Calculated properties

Crystal, Functional, Remark, D_0 [eV]
gas-phase dissociation ZnMe(GeH3) → Zn(GeH3) + CH3, PBE0-D3(BJ)//ωB97X-D3(BJ), not checked against measurements, 2.88